{"formula": "3C-silicon carbide", "sg": "F-43m, #216", "case": "Si-site Y (Y_Si), uncharged, spin moment 1 μ_B per defect, 1e20 defects per cm³", "xc": "HSE06 (partly with r2SCAN force constants) + T-matrix and Boltzmann transport", "remark": "the same calculation in r2SCAN missed its lab check; leaves out scattering by the defect's spin or reorientation; may not be converged in the phonon mesh; from a small supercell, whose images affect the defect strongly", "relative reduction in κ_ph (300 K) [%]": 65, "increase in inverse thermal conductivity at room temperature [m K/kW]": 3.4}
{"formula": "zinc-blende GaSb", "sg": "F-43m", "case": "Fe on Ga's site, charge -1, 4 unpaired electrons, no free-carrier scattering, 1e20 defects/cm³", "xc": "r2SCAN + T-matrix and Boltzmann transport", "remark": "this method missed its lab check on dopants that give free carriers; the defect's scattering is probably a little low; leaves out scattering by the defect's spin or reorientation", "relative reduction in κ_ph (300 K) [%]": 35, "increase in inverse thermal conductivity at room temperature [m K/kW]": 15}
{"formula": "indium arsenide (InAs)", "case": "Zn in an interstitial position (Zn_i), defect charge +2, concentration 1e20 cm⁻³, carrier-phonon scattering not included", "xc": "PBEsol (partly with r2SCAN force constants) + T-matrix and Boltzmann transport", "remark": "the same calculation in r2SCAN missed its lab check on dopants that give free carriers; the defect's scattering is probably a little low; the host's gap nearly or wholly closes in this functional", "relative reduction in κ_ph (300 K) [%]": 39, "increase in inverse thermal conductivity at room temperature [m K/kW]": 31}
{"formula": "zinc blende boron nitride", "case": "B-site Zr (Zr_B), uncharged, spin moment 1 μ_B per defect, 1e20 defects per cm³", "xc": "HSE06 (partly with r2SCAN force constants) + T-matrix and Boltzmann transport", "remark": "the same calculation in r2SCAN missed its lab check; leaves out scattering by the defect's spin or reorientation; from a small supercell, whose images affect the defect strongly; the force constants are rough", "relative reduction in κ_ph (300 K) [%]": 70, "increase in inverse thermal conductivity at room temperature [m K/kW]": 2.6}
{"formula": "beta-silicon nitride", "case": "Si-site Rh (Rh_Si), defects of charge +1 at 1×10²⁰ cm⁻³, no scattering by free electrons or holes, mean over crystal directions", "xc": "PBEsol (partly with r2SCAN force constants) + T-matrix and Boltzmann transport", "remark": "the same calculation in r2SCAN missed its lab check on dopants that give free carriers; the defect's scattering is probably a little low; may not be converged in the phonon mesh; this method makes the pure crystal's conductivity far too high; a defect's relative effect may be much too large", "relative reduction in κ_ph (300 K) [%]": 68}